First-principles data

Formula; Space group; Theory; Remark; Result
triclinic Cu2F5; P-1; DFT-r2SCAN; -; minimum Cu–F interatomic distance 1.79 Å
hexagonal Y3Pd2PtSn3; P-62m; DFT-r2SCAN; -; "mean net atomic charge of Y from Bader analysis 1.70 e; mean net atomic charge of Pd from Bader analysis -1.50 e; mean net atomic charge of Pt from Bader analysis -1.58 e; mean net atomic charge of Sn from Bader analysis -0.18 e"
monoclinic Y3Pd2Ga4; C2/m; DFT-r2SCAN; -; "CIE L* 79; a* coordinate in CIELAB color space 1; colour coordinate b* 9; metric chroma C*ab 9"
monoclinic Sr3PtGa3; C2/m; DFT-r2SCAN; metallic, and in good metals electrons carry most of the heat; "Pugh's ratio B/G 2.30; longitudinal sound velocity 3.37 km/s; transverse sound velocity 1.77 km/s; Debye velocity 1.98 km/s; TD 195 K; κph,min 0.42 W/(m K)"
Rb3Au3Cl8; C2/c; r2SCAN+rVV10; -; "electron DOS mass mde 2.4 mₑ; effective density of states in the conduction band at room temperature 9.3e+19 cm⁻³; energy separation to the next conduction band 0.12 eV; valence-band hole effective mass 0.35 mₑ; valence band DOS mass 0.76 mₑ; Nv at room temperature 1.6e+19 cm⁻³"
PbGaBrCl4; C2/m; r2SCAN shifted to the HSE06 gap + SOC; -; "optical absorption edge at 1 μm⁻¹ (direct transitions only) 4.03 eV; theoretical absorption onset relative to the band gap 0.04 eV; optical absorption edge at 10 μm⁻¹ (direct transitions only) 4.23 eV; 589 nm absorption coefficient due to k-conserving transitions 0.00 per μm; theoretical maximum power conversion efficiency of a 0.5 μm thick solar cell from direct absorption 0.0 %"
monoclinic Nb2FeRuSb2; Pm; DFT-HSE06; -; "theoretical direct band gap 1.02 eV; theoretical Eg (with SOC) 1.02 eV; theoretical minimum vertical band gap in the presence of SOC 1.02 eV"
tetragonal Rb5Au2Te; I4/mcm; DFT-r2SCAN; -; theoretical VBM–CBM gap 0.0 eV
tetragonal PtCuAu2; P4/mmm; DFT-r2SCAN; -; "second-order elastic constant C11 203 GPa; second-order elastic constant C12 171 GPa; second-order elastic constant C13 169 GPa; second-order elastic constant C33 209 GPa; second-order elastic constant C44 61.7 GPa; second-order elastic constant C66 48.0 GPa"
orthorhombic Cs2HgS2; Pbam; r2SCAN+rVV10; -; "minimum Hg–S interatomic distance 2.31 Å; minimum Cs–S interatomic distance 3.56 Å"
rhombohedral Ba12Ag6Au; R-3; DFT-r2SCAN; -; "average Bader volume of Ba 41.0 Å^3; average Bader volume of Ag 57.3 Å^3; average Bader volume of Au 55.7 Å^3"
monoclinic Hf2NiP; P21/m; DFT-r2SCAN; -; worst-axis resistivity scaling figure of merit ρ0 × λ 41.7 ×10⁻¹⁶ Ω m²